Calculated properties

Calculations on the reaction Hf(NMe2)4 → C8H23HfN4* + H* (by C-H scission; Hf(NMe2)4 = tetrakis(dimethylamido)hafnium) at a full inhibitor layer of aniline (bound by aniline → C6H6N* + ½ H2; 2.0 per nm²) on clean cobalt (0001) surface (surface cell area 1.47 nm²) with r²SCAN+rVV10 (remark: an unconfirmed saddle; the inhibitors move aside, over an unknown barrier) yield a Bader charge of the reacting C atom at the transition state of 0.53 e and a Bader charge of the reacting H atom at the transition state of -0.22 e.